Computed values

- gaseous AuMe2(PMe3), name: dimethyl(trimethylphosphine)gold: ωB97X-D3(BJ) energy of zero-point vibrations 5.068 eV
- α-tin monoxide, (H_i–Y_Sn) defect complex, C_4v-symmetric defect with net charge 0: HSE06 at r2SCAN's lattice hydrogen–yttrium bond distance in the defect center 2.062 Å
- SiOC(CH3)(CHC(CH3)(O)) adsorbed on Ni(111): rev-vdW-DF2 (remark: this method missed its lab check) formation energy relative to CH4(g), H2O(g), SiH4(g) and H2(g) 3.04 eV
- F at the Σ5 (310)[001] symmetric tilt grain boundary in fcc Cu, substituting on the most compressed Cu site, one solute atom per 0.81 nm²: r2SCAN meta-GGA (remark: this method missed its lab check) segregation energy ΔE_seg from a bulk Cu substitutional site (negative if bound) -0.66 eV
- δ-molybdenum mononitride [#186]: r2SCAN+rVV10//rev-vdW-DF2 (remark: not checked against measurements) harmonic formation free energy at 200 °C relative to solid Mo and gaseous N2 at 1 bar -0.373 eV/atom, harmonic formation free energy at 300 °C relative to solid Mo and gaseous N2 at 1 bar -0.328 eV/atom, harmonic formation free energy at 400 °C relative to solid Mo and gaseous N2 at 1 bar -0.284 eV/atom
- rhodium [#225], lithium impurity atoms dissolved: PBEsol on r2SCAN geometries (remark: the same calculation in r2SCAN missed its lab check on differences between solutes) equilibrium vacancy-mechanism diffusion activation energy Q, measured from its lowest-energy site 3.94 eV
- polar orthorhombic (Pca21) ZrO2 with Mo on 6.25% of the cation sites and compensating vacancies on 3.12% of the cation sites, stress-free, one quasi-random Zr29Mo2O64 cell, single domain, axis 1 the long one and 3 along the polarization as counted from fluorite: r2SCAN+rVV10 (remark: not checked against measurements) C44 76 GPa, C55 75 GPa, C66 110 GPa
- CHCCHCO adsorbed on Ru(10-11): rev-vdW-DF2 (remark: this method missed its lab check on binding energies) adsorption Gibbs free energy ΔG_ads(T, p) at T = 200 °C and p = 10 Pa, harmonic approximation -3.67 eV, adsorption Gibbs free energy ΔG_ads(T, p) at T = 300 °C and p = 10 Pa, harmonic approximation -3.34 eV, adsorption Gibbs free energy ΔG_ads(T, p) at T = 400 °C and p = 10 Pa, harmonic approximation -3.02 eV
- bare monoclinic HfO2(-111), surface Hf atom (bonded to 6 O, and to F of the adsorbate; 0.9 Å below the adsorbate-free surface's top heavy atom; one of 2 alike) beside reacted hexafluorobutadiene (split into C4F5 (on Hf and O) and F (on Hf)), coverage 0.76 per nm²: PBEsol ΔSCF on r2SCAN+rVV10 geometries (remark: its lab check passed, but had no case like this; its calibration, in a metal, may not carry over; other products may be lower; less sure for a transition metal in a compound) BE(Hf 4f7/2) relative to E_vac of the surface prior to adsorption (single-line experimental calibration) 21.39 eV
- CH3I adsorbed on Si-terminated MnP-type RhSi(011) (axes b < a < c): rev-vdW-DF2 (remark: this method missed its lab check on binding energies) adsorption Gibbs free energy ΔG_ads(T, p) at T = 200 °C and p = 10 Pa, harmonic approximation 0.42 eV, adsorption Gibbs free energy ΔG_ads(T, p) at T = 300 °C and p = 10 Pa, harmonic approximation 0.63 eV, adsorption Gibbs free energy ΔG_ads(T, p) at T = 400 °C and p = 10 Pa, harmonic approximation 0.85 eV
- P21/c monoclinic phase of Hf0.5Zr0.5O2 with Sn dopants occupying 18.8% of cation sites, relaxed lattice parameters and positions (zero stress), one Hf13Zr13Sn6O64 SQS, no configurational averaging: r2SCAN+rVV10 β angle 98.4 deg, cell volume normalised by the number of cation sites 34.84 Å3
- free-standing Hf0.5Zr0.5O2 slab (parent phase: monoclinic P21/c, orientation: (100), cation layers: 2), plane-by-plane Hf/Zr ordering, uncovered surfaces: one-shot HSE06 on r2SCAN+rVV10 orbitals and geometries (remark: not checked against measurements) specific surface energy (mean of both faces) 1.6 J m⁻², E_rel (reference: bulk monoclinic P21/c) 1352.2 meV per cation
- HfCp(NMe2)3 adsorbed on β-Si3N4(0001) with 6.0 F and 6.0 NH per nm², molecular adsorbate, areal density 0.67 nm⁻²: r2SCAN+rVV10 total Bader charge summed over the adsorbate atoms, net of nuclear charge 0.04 e, adsorption-induced vacuum level shift -0.05 eV
- an isolated pair of neutral Cl and Cu atoms, lowest electronic state found, relative to the separate atoms: scalar-relativistic MP2 (remark: not checked against measurements) interatomic potential energy U(r) at r = 1.8 Å -3.460 eV
- fluorinated α-Al2O3(0001) with 10.2×10¹⁴ F/cm², reaction Al(C2H5)* + F* + C2H6(g) → Al(C2H5)2* + HF(g) at a top Al atom (originally bonded to 3 F and 3 O), with surface reconstruction, 1.37 nm² surface cell: HSE06-D3(BJ)//r2SCAN+rVV10 (remark: not checked against measurements; a state may be metastable; the starting site has a lower form; the surface has many rebuilt forms, and lower ones may exist) energy change on ligand uptake 2.87 eV
- amorphous In-Ga-Zn oxide (In:Ga:Zn = 4:1:1), Ga atom (bonded to 5 O; 3.87 Å from the defect) at an O vacancy (charge +2; the missing O was bonded to 3 In and 1 Zn; nearest metals In at 2.3 Å, In at 2.4 Å, In at 2.4 Å, Zn at 2.7 Å and Ga at 3.6 Å): r2SCAN meta-GGA (remark: such values missed their lab check; a learned potential made the glass; includes a lasting rearrangement of the glass) ⁷¹Ga QCC (C_Q) -11.8 MHz, asymmetry ηQ of the quadrupole coupling tensor 0.58
- ScAl2 [#227], Va_Sc: RPBE + dilute-defect thermodynamics with r2SCAN vibrations (remark: the same calculation in r2SCAN missed its lab check on diffusion in compounds) log10 ceq (per lattice site) at 400 °C, stoichiometric composition -13.2, lg cd at thermal equilibrium, 400 °C, +0.2 at.% Al off stoichiometry, cd per lattice site -8.9, lg cd at thermal equilibrium, 400 °C, +0.2 at.% Sc off stoichiometry, cd per lattice site -17.6
- solid B3N3H3Br3 (SMILES BrB1NB(Br)NB(Br)N1), molecular crystal, space group Pnma, 4 formula units per primitive cell: rev-vdW-DF2 mean bond length ⟨d(B–Br)⟩ 1.954 Å, mean bond length ⟨d(B–N)⟩ 1.425 Å, shortest Br···H contact between neighbouring molecules 2.55 Å, shortest Br···B contact between neighbouring molecules 3.45 Å, minimum intermolecular B–B distance 3.70 Å
- the reaction (Cp)* → cyclo[CCHCHCHCH]* + H* on Al/Sc-terminated Al3Sc(111): r2SCAN+rVV10//rev-vdW-DF2 (remark: not checked against measurements) ΔrE for separately adsorbed species 0.05 eV
- Ag4Lu [#87], r2SCAN-relaxed structure: LAK resistivity–mean free path product for transport along a, constant-λ approximation 16.4 ×10⁻¹⁶ Ω m², c-axis ρ₀λ figure of merit in the constant-mean-free-path approximation 14.5 ×10⁻¹⁶ Ω m², ratio λ/⟨σ⟩ of mean free path to direction-averaged conductivity (constant λ) 15.7 ×10⁻¹⁶ Ω m²
- amorphous-phase InGaZnO4, O atom (bonded to 3 In; 3.17 Å from the defect) at an O vacancy (charge +2; the missing O was bonded to 3 In and 1 Zn; nearest metals In at 2.1 Å, Zn at 2.2 Å, In at 2.4 Å, In at 2.9 Å and Ga at 3.0 Å): r2SCAN meta-GGA (remark: such values missed their lab check; a learned potential made the glass) ¹⁷O C_Q 5.75 MHz, asymmetry ηQ of the quadrupole coupling tensor 0.10
- the reaction SiClN(CH3)2* → N(CH3)2* + SiCl* on Si-terminated ZrSi2(021) (axes c < a < b): RPBE//rev-vdW-DF2 transition-state energy relative to the adsorbed reactant 0.40 eV
- Hg2Ca3 [#127], r2SCAN-relaxed structure: r2SCAN + SOC + Boltzmann transport with a constant mean free path (remark: not checked against measurements) transverse ordinary magnetoresistance Δρ/ρ0 (three-axis mean, B × mean free path = 100 T·nm) 4.8 %, transverse ordinary magnetoresistance Δρ/ρ0 (three-axis mean, B × mean free path = 1000 T·nm) 99 %, longitudinal orbital magnetoresistance Δρ/ρ at Bℓ = 100 T nm, averaged over three axes 0.60 %, longitudinal orbital magnetoresistance Δρ/ρ at Bℓ = 1000 T nm, averaged over three axes 9.1 %
- rutile tin dioxide [#136], Co_i: DD-RSH-CAM (remark: this charge state isn't settled) distance between Co and its nearest neighbor O in the +3 charge state 1.82 Å, distance between Co and its nearest neighbor O in the +2 charge state 1.91 Å
- SiFCH3* dissociation into CH3* and SiF* on the Co/Si-terminated CoSi(100) surface: rev-vdW-DF2 (remark: this method missed its lab check) transition-state energy relative to the adsorbed reactant 0.87 eV
- polar Pca2₁ Hf0.5Zr0.5O2 containing Sm on 6.25% of cation sites together with compensating O-site vacancies on 1.56% of O sites, relaxed lattice parameters and positions (zero stress), one Hf15Zr15Sm2O63 SQS, no configurational averaging: DFT-LDA (remark: not checked against measurements; 4f levels left out) calculated E_gap (counting any defect levels) 3.3 eV
- amorphous carbon hydrogenated to 36 at.% H (model composition C96H54), one He atom, bottleneck of one supercell, 21-atom C ring, centered 1.48 Å from the nearest atom of the pristine host, shortest guest–host distance 1.77 Å for He···H: transition-state theory on r2SCAN+rVV10 (remark: not checked against measurements; the glass is a bond-switching model; uncertain by an order of magnitude or more; a real film may be far more permeable) log₁₀ gas permeability in mol·m/(m²·s·Pa), that cell, dilute limit, 25 °C -21.6, log₁₀ gas permeability in mol·m/(m²·s·Pa), that cell, dilute limit, 200 °C -18.4, log₁₀ gas permeability in mol·m/(m²·s·Pa), that cell, dilute limit, 400 °C -16.8
- N_O defect in a-In-Ga-Zn-O with a cation ratio of In:Ga:Zn = 1:1:4, O site originally coordinated by two Zn at 1.90 and 1.91 Å and one In at 2.07 Å: DD-PBE0 (remark: a learned potential made the glass; not checked against measurements, and a related check on crystals missed; a single hole may be bound too weakly; one site in one model; may include the glass's own relaxation; includes a lasting rearrangement of the glass) donor ionization energy (+1/0) 1.65 eV, transition level ε(+1/0) measured from the VBM 1.67 eV
- Al/Ni-terminated NiAl(110) with one Ni atom 2.1 Å below the surface replaced by Mg: rev-vdW-DF2 (remark: this method missed its lab check on pure metals) E_sub (Mg from Mg(s), Ni to FM Ni(s)) 1.77 eV, segregation energy E_seg with respect to the same type of site at a depth of 4.2 Å (negative if this site is favoured) -0.33 eV
- gas-phase dissociation HfF(NMe2)3⁺ → HfF(NMe2)2⁺ + NMe2: ωB97M-V//ωB97X-D3(BJ) (remark: not checked against measurements) D(0 K) 2.74 eV
- amorphous HfO2/amorphous SiO2 stack sandwiched between TiN(001) electrodes with 1.7 additional oxygen atoms/nm², O atom (bonded to 3 Hf at 2.05 to 2.25 Å; 2.9 Å from the defect's centre; 4.3 Å into the amorphous HfO2 from the electrode's outer plane) at interstitial O (2.0 Å into the amorphous HfO2 from the electrode's outer plane) in a stack: PBEsol ΔSCF on r2SCAN geometries (remark: atoms' shifts narrowly missed their lab check; one small model of the interface; includes a wider rearrangement of the stack; atoms move off their sites; the oxide's binding energies are probably too high) O 1s XPS peak position in binding energy (EF = 0, calibrated to one measured peak) 531.07 eV
- zircon-type ZrSiO4, Va_Si, lowest-energy configuration for each charge state: DD-r2SCAN (remark: the same atoms are lower as another defect; a doubtful state; the supercell may bias an open shell's anisotropy; not checked against measurements) formation energy sensitivity to equibiaxial tensile strain in the (001) plane for the defect with charge 0, ∂E_form/∂ε -116 meV/%, strain sensitivity of the defect formation energy under [100] uniaxial tensile stress, signed minimum over orientations (q = 0) -65 meV/%, dE_f/dε for uniaxial stress ∥ [100] (ε > 0 in tension, q = 0, max. over orientations) -45 meV/%